Fm-3m Ag(110) on top of Pbcn CaB<sub>2</sub>O<sub>4</sub>(001) by r2SCAN+rVV10 => minimum interfacial distance 2.45 Å, interface dipole 1.07 eV
Fm-3m TiN(100) on Pnma TcP3(100) by r2SCAN+rVV10 => minimum interfacial distance 2.55 Å, interface dipole -1.85 eV
Pca21 HfO2(210) on P3221 SiO2(10-10) by r2SCAN+rVV10 => minimum interfacial distance 1.64 Å
Fm-3m Au(110) on top of Cmcm InVO<sub>4</sub>(112) by r2SCAN+rVV10 => minimum interfacial distance 2.21 Å, interface dipole -0.929 eV
P2<sub>1</sub>/m HfTe<sub>3</sub>(001) on top of Pbca ZnSb(001) by r2SCAN+rVV10 => minimum interfacial distance 2.72 Å, interface dipole 0.139 eV
P-3m1 Co<sub>2</sub>AlSi<sub>2</sub>(01-11) on top of Pbcm PbO(100) by r2SCAN+rVV10 => minimum interfacial distance 2.89 Å, interface dipole 0.724 eV
Fm-3m Rb<sub>2</sub>Se(111) on top of Fd-3m Si(111), fit 2 by r2SCAN+rVV10 => minimum interfacial distance 2.34 Å
Fm-3m Ag(110) on top of Fdd2 Ba<sub>3</sub>P<sub>4</sub>(010) by r2SCAN+rVV10 => minimum interfacial distance 2.45 Å, interface dipole 1.59 eV
Fm-3m Pt(111) on I4/mmm Sr4As2O(001) by r2SCAN+rVV10 => minimum interfacial distance 2.50 Å, interface dipole 3.26 eV
Pbcn Mo<sub>2</sub>C(101) on top of I4/mcm RbN<sub>3</sub>(100) by r2SCAN+rVV10 => minimum interfacial distance 2.22 Å, interface dipole 1.69 eV
P6<sub>3</sub>/mmc Ti<sub>2</sub>AlC(0001) on top of R3m MoS<sub>2</sub>(0001) by r2SCAN+rVV10 => minimum interfacial distance 2.45 Å, interface dipole -0.262 eV
Pm-3m FeRh(100) on Pm-3m KMnF3(100) by r2SCAN+rVV10 => minimum interfacial distance 2.13 Å, interface dipole 0.508 eV